With HSE06 on r2SCAN+rVV10 geometries, we obtain for wurtzite AlN co-doped with Zn (16.7% of cation sites) and Zr (16.7% of cation sites) ((0001) epitaxial film, biaxial strain of +3%, alloy modelled by one Al₃₂Zn₈Zr₈N₄₈ SQS, spatially uniform P reversal passing through hexagonal BN-like layers) (remark: not checked against measurements) an activation barrier for ferroelectric switching of 151.2 meV per formula unit.
With r2SCAN ΔSCF on r2SCAN+rVV10 geometries, we obtain for a surface Mg atom (bonded to 5 O, and to F of the adsorbate; 0.1 Å above the adsorbate-free surface's top heavy atom; one of 4 alike) beside the adsorbed product of the step WF6 → WF5* + F* on bare MgO(100) (coverage 0.71 per nm²) (remark: its lab check passed, but had no case like this; its calibration, in a metal, may not carry over; the product may have lower forms) a Mg 2p3/2 core ionization energy (relative to the vacuum level of the surface with no adsorbate, calibrated using one experimental peak) of 53.80 eV.
With HSE, we obtain for F substituting for O adjacent to a missing O atom in hexagonal lanthanum oxide (charge -3, spin 1, on the O site with 6 La at a mean 2.73 Å and the O site with 4 La at a mean 2.39 Å, about C1 symmetry, nucleus: F with 6 La at 2.64 to 2.95 Å and 1 O at 2.98 Å, part of the defect, 2.91 Å from the atom with the most spin) (remark: the ground state is unsure) a spin density integrated over the atom's Voronoi cell of 0.072 electrons, a s-orbital spin population in the atom's PAW sphere of 0.001 electrons and a p-orbital spin population in the atom's PAW sphere of 0.004 electrons.
With r²SCAN, we obtain for Zr-for-Mo substitution in amorphous Mo₂C (average over sites) (remark: not checked against measurements; a learned potential made the glass; only 2 sites gave a value; sites were chosen for an easy hop of the host's atom) an impurity–vacancy binding energy with a neighboring V_Mo (positive values mean attraction) of 0.55 eV, a ΔE‡ for the hop into a neighboring Mo vacancy of 0.77 eV and a Q − Q_self for the vacancy hop, with Mo as the self-diffusing atom (barrier difference less binding) of -0.94 eV.
Calculations on PF₃* → PF₂* + F* on the Al-terminated NiAl(100) surface with harmonic transition-state theory on optB88-vdW//rev-vdW-DF2 (remark: the same calculation in rev-vdW-DF2 missed its lab check on barriers; an adsorbate has partly split; further bonds break past the saddle) yield a log10 of the reverse rate coefficient in s⁻¹ per surface site at 300 °C, for unit coverages of the reacting species of -4.1.
Calculations on a surface Al atom (bonded to 4 O and F, and to O of the adsorbate; 1.8 Å below the adsorbate-free surface's top heavy atom) beside intact adsorbed H2O2 on F-terminated amorphous Al₂O₃ (7.2 F nm⁻²) (surface coverage 0.90 nm⁻²) with r2SCAN ΔSCF on r2SCAN+rVV10 geometries (remark: its lab check passed, but had no case like this; one small patch, and a learned potential made the glass; the surface is metastable, as it has a lower form; a bond of the surface opens) yield a binding energy offset of the aluminum 2p3/2 photoemission peak from the substrate's own peak of 0.70 eV, an initial-state contribution to the substrate-referenced aluminum 2p3/2 binding-energy shift of 0.49 eV and a relaxation contribution to the Al 2p3/2 chemical shift with respect to the substrate peak of 0.21 eV.
With PBEsol with a finer k-mesh on r2SCAN+rVV10 geometries, we obtain for a shorted capacitor of polar (Pca21) Hf0.5Zr0.5O2 (001) between W(110) electrodes (8 cation planes thick, ordered alloy, bcc W strained to fit the film, abrupt single-domain model, polarization counted from cubic fluorite, polarized from bottom to top, with one added O atom in the top electrode, one per 79 Å², neutral cell) (remark: not checked against measurements) an E_f of the added O vs. O₂ at 0 K (uncorrected) of -1.40 eV.
With ωB97M-V/SMD//B3LYP-D4, we obtain for the aqueous cleavage of the Si-Ge bond of Si(GeH3)(OH)2-GeH3 (a cluster model of SiGe) by HF (2 further explicit waters, etchant at 1 mol/L, associative path) (remark: this method missed its lab check) a complexation free energy at 25 °C (reactant complex minus separated reactants) of 20.8 kJ/mol, a free energy of TS1 with respect to the isolated reactants at 25 °C (Si–F formation with 2 H transfers) of 59.6 kJ/mol, a Gibbs free energy of the first intermediate (adduct) relative to the separated reactants at 25 °C of 53.6 kJ/mol, a Gibbs free energy of TS2 (Si–Ge bond cleavage) relative to the separated reactants at 25 °C of 63.9 kJ/mol, a relative Gibbs energy ΔG of INT2 (bond cleaved, incoming group bound to the central atom, 25 °C, separated reactants as zero) of 54.9 kJ/mol and a Gibbs free energy change from the separated reactants to the product complex at 25 °C of -98.5 kJ/mol.
With ωB97M(2) with measured sublimation enthalpies and rev-vdW-DF2's formation energy of the solid, we obtain for the reaction 3 MoBr4(g) + SiHCl3(g) + 11/2 H2(g) → Mo3Si(s) + 3/2 Br2(g) + 9 HBr(g) + 3 HCl(g) (remark: the same calculation in ωB97M-V missed its lab check) a 298 K reaction enthalpy of 3.05 eV.
With RPBE//r2SCAN+rVV10, we obtain for the ligand transfer F* + Si(CH3)3(OCH3) → OCH3* + SiF(CH3)3, which hands OCH3 to a top Zn atom (originally bonded to 4 F and 1 O) on fluorine-passivated wurtzite ZnO(101̄0) with 11.9 fluorine atoms per nm² (surface unit cell of 1.34 nm²) (remark: r2SCAN+rVV10 missed its lab check on barriers; a higher saddle may lie on the way; the surface is metastable, as it has a lower form) an activation energy from the adsorbed state of 0.47 eV, an apparent activation barrier relative to the separated reactants of 1.32 eV, a reverse activation energy from the adsorbed products of 1.08 eV and a maximum energy climb along the path through desorption, from any state to a later one of 1.32 eV.
With HSE, we obtain for a native Si interstitial in zinc-blende silicon carbide (3C stacking, S = 1 center with charge +2, roughly C_3v-symmetric) (remark: the ground state is unsure; the cell is far too small for this state) a total spin population on the C atoms of 0.44 electrons and a total spin population on the Si atoms of 1.56 electrons.
With r²SCAN, we obtain for (111) cleavage with Cd replacing Rh atoms at the fracture plane in cubic rhodium (Rh) (space group Fm3̄m) (Γ_Cd = 4.0 nm⁻² (1 per 4 primitive 2D cells), cell charge q = 0, cleaved between atomic planes spaced by 2.19 Å) (remark: r2SCAN probably overstates the clean faces' magnetism) a largest local moment μ_max for a cleavage gap opened by 2.2 Å without relaxation of 0.47 Bohr magnetons and a maximum local magnetic moment at large rigid separation of 0.47 Bohr magnetons.
With r2SCAN+rVV10, we obtain for interstitial Ti in cubic ordered Mg₀.₇₅Cd₀.₂₅Te (space group P4̄3m) (chemically ordered alloy) (remark: the spin is unsure; a lower state may be missing) a μ_Ti in the PAW sphere at defect charge state q = +1 of 2.04 Bohr magnetons and a μ_Ti in the PAW sphere at defect charge state q = 0 of 1.53 Bohr magnetons.
Calculations on the adsorbed product of the step O-SiHMe(OEt)* + O3 → O-SiMe(OEt)(OOOH)* (earlier: SiHMe(OEt)2 binds at O-H and loses OEt as EtOH) on hydroxylated α-cristobalite SiO₂(101) (single silanols, 4.9 OH/nm²) (surface coverage 0.61 nm⁻²) with r2SCAN on r2SCAN+rVV10 geometries (remark: the product may have lower forms) yield an adsorbate-induced VL shift vs. the surface before adsorption of -0.43 eV.
Calculations on the aqueous cleavage of the Si-Si bond of SiH(NH2)2-SiH3 (a cluster model of silicon-rich nitride) by water (associative route in pure H₂O, 3 explicit waters in addition to the reactants) with DLPNO-CCSD(T)/CBS//B3LYP-D4 plus ωB97M-V/SMD solvation (remark: this method missed its lab check) yield an overall free-energy barrier ΔG‡ (25 °C, largest climb from the reactants or any earlier minimum) of 85.3 kJ/mol and a log10 k (Eyring, per bond, k in s⁻¹, 25 °C, pure water) of -2.1.
Calculations on the recoil ejection of Pd from the surface of clean Pd(111) (5.729 eV of kinetic energy imparted along the outward normal to the outermost Pd, bound to the surface by 9 Pd–Pd bonds, 0.79 nm² supercell at 0 K, one MD run) with r2SCAN molecular dynamics yield a largest force drawing Pd back toward the surface of 1.95 eV/Å, an upward displacement of the Pd atom at maximum force of 1.95 angstrom, an angle between the flight direction and the surface normal as the Pd comes clear of 0 degrees, a surface-parallel component of the Pd kinetic energy at escape of 0.00 eV, a total kinetic energy of the slab atoms at the moment the Pd comes clear of 0.18 eV and a maximum atomic displacement in the slab as the Pd atom clears the surface of 0.16 angstrom.
Calculations on N bound to the Ti vacancy in cubic RuTi (space group Pm3̄m) (N surrounded by 1 Ru and 4 Ti, one Ru atom transferred from the Ru to the Ti sublattice) with r²SCAN yield a N Bader charge of -1.51 e and a volume of the N atom's Bader basin of 10.7 Å³.
With HSE06 ΔSCF on r2SCAN+rVV10 geometries, we obtain for a surface Hf atom (bonded to 4 O, and to O of the adsorbate; 0.8 Å below the adsorbate-free surface's top heavy atom) beside reacted iPrOH (split into C3H7O (on Hf) and H (on O)) on bare monoclinic HfO2(001) (coverage 0.95 per nm²) (remark: its lab check passed, but had no case like this; the surface is metastable, as it has a lower form; other products may be lower; less sure for a transition metal in a compound) a binding energy offset of the hafnium 4f7/2 photoemission peak from the substrate's own peak of -0.35 eV.
With HSE06 ΔSCF on r2SCAN geometries, we obtain for an In atom (with a share of the trapped electrons; neighbours O at 2.06, 2.14, 2.15 and 2.45 Å; nearest metal In at 2.85 Å; 2.05 Å from the defect) at an O vacancy (charge 0; the missing O was bonded to 3 In and 1 Zn; nearest metals In at 2.1 Å, In at 2.1 Å, Zn at 2.6 Å, In at 2.9 Å and Zn at 3.7 Å) in amorphous 10:1:1 indium-gallium-zinc oxide (remark: not checked against measurements; a learned potential made the glass) a ΔE_B(In 3d) with respect to the pristine-film In average of -0.29 eV.
With LAK ΔSCF on r2SCAN geometries, we obtain for an O atom (of a hydroxyl; neighbours Zn at 1.94 Å (which has 4 O), Zn at 2.04 Å (4 O), Zn at 2.14 Å (4 O); H at 0.971 Å; 0.97 Å from the defect) at an O vacancy holding two H (charge +2; as one H on metal and a hydroxyl; the missing O was bonded to 1 Ga and 3 Zn; nearest metals Ga at 1.7 Å, Zn at 2.1 Å, Zn at 2.3 Å, Zn at 2.9 Å and Ga at 3.4 Å) in a-Ga-Zn-O (cation ratio Ga:Zn = 1:2) (remark: a learned potential made the glass; without the cell's charged background, about 0.2 eV higher per unit of positive charge) a ΔE_B(O 1s) with respect to the pristine-film O average of 2.24 eV.
With PBE0-D3(BJ)//ωB97X-D3(BJ), we obtain for the gas-phase dissociative ionization e⁻ + Mg(SiMe3)Cl → MgCl + SiMe3⁺ + 2 e⁻ (remark: not checked against measurements) a thermodynamic energy threshold E_thr at 0 K of 8.55 eV.
With BEEF-vdW on rescaled rev-vdW-DF2 geometries, we obtain for the TiSi(210) slab with one Pt atom substituted at the Si site 0.7 Å below its Si/Ti-terminated surface (axes labelled so that b < c < a) (remark: the same calculation in rev-vdW-DF2 missed its lab check on pure metals) a formation energy of substitutional Pt on the Si site (referenced to the elemental solids) of 0.27 eV and a segregation energy ΔE_seg referenced to a like site 5.0 Å beneath the surface (negative values favour this site) of -0.38 eV.
Calculations on the surface reaction HCOOH* → CHOH* + O* over Ru(101̄5) at a Me-amd coverage of 2.4 per nm² (1.69 nm² cell, Me-amd: N,N'-dimethylacetamidinate) with r2SCAN+rVV10//rev-vdW-DF2 (remark: the same calculation in rev-vdW-DF2 missed its lab check on clean surfaces' barriers; any barrier to entering the layer is left out) yield a transition-state energy referenced to the vapour-phase reactant of -0.39 eV.
With RPBE//rev-vdW-DF2, we obtain for the reaction Al(CH3)3* → Al(CH3)2* + CH3* on Al-terminated γ-TiAl(110) precovered with 17.5 Al per nm² (1.37 nm² surface supercell) (remark: this method puts whole depositions too far uphill; an adsorbed state may be short-lived) an energy of reaction with all species adsorbed separately of -0.22 eV.
Calculations on a surface O atom (bonded to H and Zr, and to Al of the adsorbate; 0.9 Å above the adsorbate-free surface's top heavy atom) beside intact adsorbed AlEt3 on (1̄11)-oriented monoclinic ZrO₂ after surface hydroxylation (4.5 × 10¹⁴ OH/cm² in bridging sites) (surface coverage 0.75 nm⁻²) with r2SCAN ΔSCF on r2SCAN+rVV10 geometries (remark: its lab check passed, but had no case like this; a bond of the surface opens) yield an O 1s core ionization energy (relative to the vacuum level of the surface with no adsorbate, calibrated using one experimental peak) of 536.47 eV, a binding energy offset of the oxygen 1s photoemission peak from the substrate's own peak of 1.81 eV, an initial-state contribution to the substrate-referenced oxygen 1s binding-energy shift of 0.46 eV and a relaxation contribution to the O 1s chemical shift with respect to the substrate peak of 1.35 eV.
Calculations on an O atom (bonded to 1 In and 2 Ga; 2.89 Å from the defect) at an O vacancy holding one H (charge +1; as H on metal; the missing O was bonded to 1 In, 1 Ga and 1 Zn; nearest metals Ga at 1.8 Å, Zn at 2.3 Å, In at 2.6 Å, Ga at 3.2 Å and Zn at 3.3 Å) in amorphous 1:2:1 indium-gallium-zinc oxide with LAK on r2SCAN geometries (remark: such values missed their lab check; a learned potential made the glass) yield a C_Q(¹⁷O) of 5.67 MHz.
Calculations on AlCpCl adsorbed on Al/Cu-terminated θ-CuAl2(101) with rev-vdW-DF2 yield a q_Bader(ads) of -0.08 e, an adsorption-induced work function change at a coverage of one adsorbate per 1.41 nm² of -0.30 eV and a highest harmonic vibrational frequency of the adsorbate of 3143 cm-1.
Calculations on a short-circuited Mo(110)/ZrO₂(001)/Mo(110) capacitor with a polar Pca2_1 film (8 cation planes thick, bcc Mo strained to fit the film, abrupt single-domain model, polarization counted from cubic fluorite, with 1/2 O added for each outermost cation at its top interface, polarized toward the top interface, planes counted from the interface that the polarization points away from) with r2SCAN+rVV10 (remark: not checked against measurements) yield a DOS at the Fermi level in cation layer 7 of 0.0057 per eV per cation and a DOS at the Fermi level in cation layer 8 of 0.10 per eV per cation.
With B3LYP-D4/C-PCM, we obtain for the third intermediate in the aqueous cleavage of the Si-N bond of Si(NHSiH3)(NH2)2-NH2 (a cluster model of silicon nitride) by two HF (3 further explicit waters, etchant at 1 mol/L, its parts already together, associative path; at this point: adduct) a Si–N(leaving group) distance of 1.706 angstrom, a Si–F bond distance (new bond) of 1.716 angstrom and a bond angle between the newly attached and departing groups of 92 degrees.
With r²SCAN, we obtain for O substituting for As adjacent to interstitial H in aluminum arsenide (AlAs) (charge state 0) (remark: such values missed their lab check, which had only other elements; one k-point can split like atoms by about 0.3 eV) an initial-state Al 2p core-level binding energy shift relative to the pristine crystal for an atom 1.5 Å from the defect center of 0.84 eV, an initial-state ΔE_B(Al 2p), defective minus perfect crystal, for a single atom 2.5 Å from the defect centre (lower signed value of 2 site types there) of 0.03 eV, an initial-state ΔE_B(Al 2p) w.r.t. perfect crystal (avg. of 2 atoms at r = 2.5 Å from defect center, higher-valued of 2 site types at this r) of 0.59 eV, a ΔE_B(Al 2p) relative to the perfect crystal (initial state, mean of 2 atoms 4.3 Å from the defect centre) of -0.08 eV and a ΔE_B(Al 2p) relative to the perfect crystal (initial state, mean of 2 atoms 4.8 Å from the defect centre) of -0.10 eV.
Calculations on Mg on In's site in ZnInGaO4 (space group R3m) (ordered model, charge +1, no free-carrier scattering, 1e20 defects/cm³) with PBEsol (partly with r2SCAN force constants) + T-matrix and Boltzmann transport (remark: the same calculation in r2SCAN missed its lab check on dopants that give free carriers; the defect's scattering is probably a little low; the real, disordered material conducts heat much less well) yield an avg. phonon-defect scattering rate (ΔIFC only, f = 0.5 THz) of 0.072 ns⁻¹, an avg. phonon-defect scattering rate (ΔIFC only, f = 1 THz) of 1.4 ns⁻¹, an avg. phonon-defect scattering rate (ΔIFC only, f = 1.5 THz) of 9.9 ns⁻¹ and an avg. phonon-defect scattering rate (ΔIFC only, f = 2 THz) of 30 ns⁻¹.
Calculations on Rh in place of one Ru atom 4.2 Å below the Al/Ru-terminated RuAl(110) surface with RPBE on rescaled rev-vdW-DF2 geometries (remark: the same calculation in rev-vdW-DF2 missed its lab check on pure metals) yield a formation energy of substitutional Rh on the Ru site (referenced to the elemental solids) of -0.97 eV.